Computed values

With DFT-HSE06, we obtain for MgCu2HfTe4 [I-42m] a formation energy of -0.6 eV atom⁻¹.

Calculations on In7PAs6 [R3m] (pressurized to 4 GPa) with DFT-PBEsol yield a softest optical mode frequency at q = 0 (negative if unstable) of 23.62 1/cm.

With DFT-r2SCAN, we obtain for Rb2PdF5 [P4/mmm] (at 5 GPa) a (V − V0)/V0 of -14.54 %.

Calculations on SiGeN2O [P1] (ε_biax = +0.75% in the (001) plane) with DFT-HSE06 (remark: without LO-TO splitting) yield a highest-frequency Γ mode without LO–TO splitting of 971 1/cm.